tetragonal BaPt₄Si₄ (barium platinum silicide) (I4/m, tetragonal), (001)-oriented surface, 4.6 Å thick film by DFT-PBEsol => surface energy 1.14 J m-2
Po (Pm-3m), (311) surface, 5.0 Å film by DFT-HSE06 (remark: doubtful: it includes the strain energy of another functional's geometry) => surface energy 0.29 J m-2
cubic V (Pm-3n, cubic), (001)-oriented surface, 8.9 Å thick film by MEAM (force field) => surface energy 2.37 J m-2; vs lab value: V (bcc, Im-3m): mean surface energy 2.5 J/m²
tetragonal MnFe₂CoNi₂ intermetallic (P4/mmm, tetragonal), (110)-oriented surface, 5.2 Å thick film by SOGGA (remark: doubtful: it includes the strain energy of another functional's geometry) => surface energy 2.80 J m-2
rhombohedral CdHg₂Zn₂Se₅ (cadmium mercury zinc selenide) (R3m, rhombohedral), (11-20)-oriented surface, 8.4 Å thick film by SOGGA (remark: doubtful: it includes the strain energy of another functional's geometry) => surface energy 0.25 J m-2
trirutile O₆Ta₂V, (100)-oriented surface, 4.8 Å thick film by DFT-r2SCAN (remark: not the ground state) => surface energy 1.29 J m-2
hexagonal Mg₅Cu intermetallic (P-62m, hexagonal), (10-10)-oriented surface, 18.4 Å thick film by DFT (LDA) (remark: doubtful: it includes the strain energy of another functional's geometry) => surface energy 0.88 J m-2
orthorhombic HfMoGe (hafnium molybdenum germanide) (Pnma, orthorhombic), (001)-oriented surface, 12.4 Å thick film by r2SCAN+D3(BJ) => surface energy 2.66 J m-2